InYSe3 [R3m, rhombohedral] was studied in a photodiode's simulation (drift-diffusion, with HSE06's gap and carriers and r2SCAN+rVV10's spectrum), where its bandwidth-efficiency product equals 0.00 GHz and its quantum efficiency under 980 nm illumination equals 0.00 %. Within a photodiode's simulation (drift-diffusion, with HSE06's gap and AMSET on r2SCAN's bands), gamma-boron is found to have a bandwidth-efficiency product of 0.00 GHz and a quantum efficiency under 580 nm illumination of 0.00 %. Within a photodiode's simulation (drift-diffusion, with HSE06's gap and carriers and r2SCAN+rVV10's spectrum), ordered Mg0.6Hg0.4Se [I-4m2, tetragonal] is found to have a bandwidth-efficiency product of 0.00 GHz and a quantum efficiency under 940 nm illumination of 0.00 %. MgB2C2 [Pnnm, orthorhombic] was studied in a photodiode's simulation (drift-diffusion, with HSE06's gap and AMSET on r2SCAN's bands), where its bandwidth-efficiency product equals 0.00 GHz and its quantum efficiency under 670 nm illumination equals 0.00 %. Within a photodiode's simulation (drift-diffusion, with HSE06's gap and AMSET on r2SCAN's bands), orpiment (arsenic trisulfide) is found to have a bandwidth-efficiency product of 0.00 GHz and a quantum efficiency under 670 nm illumination of 0.00 %. Within a photodiode's simulation (drift-diffusion, with HSE06's gap and AMSET on r2SCAN's bands), Sm2Si2O7 (samarium disilicate) [P21/c, monoclinic] is found to have a bandwidth-efficiency product of 0.00 GHz and a quantum efficiency under 193 nm illumination of 0.00 %. Within a photodiode's simulation (drift-diffusion, with HSE06's gap and carriers and r2SCAN's spectrum), AlHg2CuS4 [I-4, tetragonal] is found to have a bandwidth-efficiency product of 0.00 GHz and a quantum efficiency under 940 nm illumination of 0.00 %. Li2SiO3 (lithium metasilicate) [Cmc21, orthorhombic] was studied in a photodiode's simulation (drift-diffusion, with HSE06's gap and AMSET on r2SCAN's bands), where its bandwidth-efficiency product equals 0.00 GHz and its quantum efficiency under 193 nm illumination equals 0.00 %. Within a photodiode's simulation (drift-diffusion, with HSE06's gap and AMSET on r2SCAN's bands), α-quartz-type boron arsenate is found to have a bandwidth-efficiency product of 0.00 GHz and a quantum efficiency under 193 nm illumination of 0.00 %. Within a photodiode's simulation (drift-diffusion, with HSE06's gap and carriers and r2SCAN+rVV10's spectrum), GeSiSe3 [C2/m, monoclinic] is found to have a bandwidth-efficiency product of 0.00 GHz. Hf2K2S5 [C2/c, monoclinic] was studied in a photodiode's simulation (drift-diffusion, with HSE06's gap and carriers and r2SCAN+rVV10's spectrum), where its bandwidth-efficiency product equals 0.00 GHz and its quantum efficiency under 850 nm illumination equals 0.00 %. Within a photodiode's simulation (drift-diffusion, with HSE06's gap and AMSET on r2SCAN's bands), ordered Mg0.5Zn0.5S [P-4m2, tetragonal] is found to have a bandwidth-efficiency product of 0.00 GHz and a quantum efficiency under 355 nm illumination of 0.00 %.